When a (110)-oriented PdSn2 surface (space group I4/mcm, no. 140) is calculated with r2SCAN, the work function Φ is 4.3 eV.